According to r2SCAN+rVV10, diffusion of the interstitial H in bulk CoSi2 (remark: the same calculation in r2SCAN missed its lab check) has a migration barrier of 0.22 eV.

According to r2SCAN meta-GGA, Na_{i} migration in dimolybdenum nitride (I41/amd, no. 141) (remark: not checked against measurements; the host's order may not be its lowest; the perfect host can distort, which makes this less sure; the ideal crystal is unstable in this method) has a migration barrier (in all three dimensions) of 0.73 eV and a solution energy at the highest saddle (against bulk Na) of 7.00 eV.

At the RPBE level, diffusion of the Au_{Co}-v_{Co} complex in α-cobalt (path: the lowest for long-range travel) shows a migration barrier of 0.97 eV.

According to RPBE on r2SCAN geometries, tungsten diffusion via vacancies in Ni2Al3 (P-3m1, no. 164) (occupying the Al lattice site, associated with a missing Al atom) (remark: not checked against measurements; activation energies built on it missed their lab check) has a migration barrier (within the (001) plane) of 0.98 eV, a upper bound on the migration barrier (in all three dimensions) of 1.34 eV and a top of the highest hop in which the guest moves (above the lowest guest-vacancy pair) of 0.98 eV.

At the DFT (PBEsol) level, Sn_{i} migration in tetragonal germanium dioxide (path: the lowest for long-range travel along one line, charge +4) (remark: not checked against measurements) shows a migration barrier of 2.14 eV, a migration volume (positive if pressure raises the barrier) of 0.4 Å³, a slope of the migration barrier with tensile biaxial strain in the (001) plane of -93 meV/%, a slope of the migration barrier with tensile strain under uniaxial stress along [100] (minimum over orientations) of -147 meV/% and a slope of the migration barrier with tensile strain under uniaxial stress along [100] (maximum over orientations) of 101 meV/%.

At the RPBE on r2SCAN geometries level, cadmium diffusion via vacancies in rhenium (P63/mmc, no. 194) (occupying the Re lattice site, associated with a missing Re atom) (remark: not checked against measurements) shows a migration barrier (within the (001) plane) of 1.73 eV, a upper bound on the migration barrier (in all three dimensions) of 1.87 eV, a top of the highest hop in which the guest moves (above the lowest guest-vacancy pair) of 1.03 eV and a solute-vacancy binding energy (positive if they attract) of 0.38 eV.

According to DFT (PBEsol), diffusion of the pair of substitutional Cl and a vacancy on Ru sites along the Σ7 (321)[-111] symmetric tilt grain boundary in CsCl-type RuAl (remark: not checked against measurements) has a migration barrier (along [-111]) of 2.66 eV, a migration barrier (along [1-45]) of 2.66 eV, a migration barrier in the easiest direction minus the bulk's of 0.30 eV and a migration barrier in the easiest direction minus the bulk's, plus the segregation energy of -1.88 eV.

At the RPBE on r2SCAN geometries level, gold diffusion via vacancies in nickel disilicide (Fm-3m, no. 225) (occupying the Si lattice site, associated with a missing Si atom) (remark: not checked against measurements; activation energies built on it missed their lab check) shows a migration barrier (in all three dimensions) of 1.10 eV and a top of the highest hop in which the guest moves (above the lowest guest-vacancy pair) of 1.07 eV.

At the PBEsol on r2SCAN geometries level, niobium diffusion via vacancies in Ta2AlC (P63/mmc, no. 194) (occupying the Al lattice site, associated with a missing Al atom) (remark: not checked against measurements; activation energies built on it missed their lab check) shows a migration barrier (within the (001) plane) of 1.22 eV and a top of the highest hop in which the guest moves (above the lowest guest-vacancy pair) of 1.22 eV.

According to r2SCAN meta-GGA, diffusion of the interstitial H along the (103)[010] symmetric tilt grain boundary in C11b MoSi2 (remark: not checked against measurements) has a migration barrier (along [010]) of 0.33 eV, a migration barrier (along [-301]) of 0.74 eV, a migration barrier in the easiest direction minus the bulk's of -0.03 eV and a migration barrier in the easiest direction minus the bulk's, plus the segregation energy of 0.02 eV.

According to PBEsol on r2SCAN geometries, Mn_{i} migration in titanium silicon carbide (P63/mmc, no. 194) (remark: not checked against measurements) has a migration barrier (within the (001) plane) of 0.89 eV, a upper bound on the migration barrier (in all three dimensions) of 5.60 eV and a solution energy at the highest saddle (against bulk Mn) of 2.24 eV.

At the RPBE on r2SCAN geometries level, Ge_{i} migration in trinickel silicide (Pm-3m, no. 221) (remark: not checked against measurements) shows a migration barrier (within the (100) plane) of 0.70 eV, a migration barrier (in all three dimensions) of 1.12 eV and a solution energy at the highest saddle (against bulk Ge) of 4.01 eV.